Computed values

1. BaAgSeF [P4/nmm]: r2SCAN with spin–orbit coupling valence spin splitting 0.00 meV, valence spin splitting coefficient α 0.00 eV Å, conduction spin splitting 0.00 meV, conduction spin splitting coefficient α 0.00 eV Å